When the (311) facet of cubic MnS₂ (Fd-3m, cubic) is calculated with r2SCAN+rVV10, the surface energy is 0.87 J/m^2.
When LaYGa2O6 (C2/c) is calculated with r2SCAN+rVV10, the magnetic moment per atom is 0.00 μB/atom.
When monoclinic CuBaO₂ (C2, monoclinic) is calculated with HSE06+D3, the max. atomic moment is 0.64 Bohr magnetons and the magnetisation μ0M is 0.00 T.
When orthorhombic Ge₂SiO₆ (Pnnm, orthorhombic) is calculated with HSE06, the theoretical band gap is 4.77 eV.
When trigonal Al₂K₂₄Si₂Sb₆P₆Te (P-3, trigonal) is calculated with r2SCAN, the magnetic moment per atom is 0.00 μB/atom.
We ran r2SCAN on clinoenstatite-type MgGeO₃ and found that its magnetic moment per atom is 0.00 μB/atom.
When monoclinic Gd₂Ca₂O₅ (C2/m, monoclinic) is calculated with r2SCAN, the cell volume per atom is 14.4 Å³/atom.
We ran r2SCAN+rVV10 on orthorhombic ScAsSe₃ (Pnma, orthorhombic) (no spin) and found that its formation energy per atom is -1.02 eV/atom.
When BaZnTi2N4 (R3) is calculated with r2SCAN, the theoretical smallest direct gap is 1.98 eV.
We ran optB86b-vdW on monoclinic Cu₂GeSb₂S₆ (Cm, monoclinic) and found that its formation energy per atom is -0.27 eV/atom.
We ran HSE06 on hexagonal MgTe (P6₃/mmc, hexagonal) and found that its theoretical band gap is 1.33 eV. In experiments on MgTe (phase not stated), the band gap is 3.49 eV.
When cubic Mn₂O₃ (Pa-3, cubic) is calculated with r2SCAN+U, the mass per unit volume is 4.95 g cm⁻³, the formation energy with respect to competing phases is 6 meV per atom and the DOS at the Fermi level is 0.13 per eV per atom. As measured, Mn2O3 (bixbyite, Ia-3) has a density of 5.1 g/cm³.
We ran r2SCAN+rVV10 on monoclinic TaGaCo₂S₆ (P2₁/m, monoclinic) and found that its mass per unit volume is 5.45 g cm⁻³, its formation energy with respect to competing phases is 68 meV per atom and its cohesive energy is 4.74 eV/atom.
We ran r2SCAN+U on monoclinic V₂FeMn₃F₁₂ (P2, monoclinic) and found that its mass per unit volume is 4.08 g cm⁻³ and its formation energy with respect to competing phases is 40 meV per atom.
We ran r2SCAN+rVV10 on monoclinic Nb₂Te₃ (C2/m, monoclinic) and found that its mass per unit volume is 7.62 g cm⁻³, its formation energy with respect to competing phases is 19 meV per atom, its cohesive energy is 4.75 eV/atom and its DOS at the Fermi level is 0.41 per eV per atom.
We ran r2SCAN on tetragonal MnLiC (P4/nmm, tetragonal) and found that its magnetic moment per atom is 0.00 μB/atom.
When orthorhombic VBaSe₄ (Pna2₁, orthorhombic) is calculated with r2SCAN (remark: the magnetic order is undecided), the max. atomic moment is 1.28 Bohr magnetons and the magnetisation μ0M is 0.00 T.
When the (100) surface of MnMoO4 (I41md) is calculated with r2SCAN, the work function φ is 5.25 eV.
We ran r2SCAN on FeCuC (P-3m1) and found that its cell volume per atom is 11.2 Å³/atom.
We ran r2SCAN on hexagonal NiMnP (P-62m, hexagonal) and found that its max. atomic moment is 3.24 Bohr magnetons, its magnetisation μ0M is 0.00 T, its absolute DOS spin polarization at EF is 0.00 % and its magnetic energy difference ΔE = E_other − EFM (lowest-energy other order) is -56 meV per magnetic atom.
When trigonal CuThAsSe (P-3m1, trigonal) is calculated with r2SCAN, the formation energy per atom is -1.19 eV/atom.
We ran r2SCAN on trigonal Ti₂Li₃CsF₁₂ (P312, trigonal) and found that its mass per unit volume is 1.24 g cm⁻³, its formation energy with respect to competing phases is 125 meV per atom and its cohesive energy is 4.80 eV/atom.
When monoclinic V₂O₃ is calculated with r2SCAN+U, the mass per unit volume is 4.91 g cm⁻³ and the formation energy with respect to competing phases is -47 meV per atom. In experiments on V2O3 (corundum, R-3c), the density is 4.87 g/cm³ (given as specific gravity).
We ran r2SCAN on the (110) facet of tetragonal LiAsN₂ (I-42d, tetragonal) and found that its IP is 6.28 eV.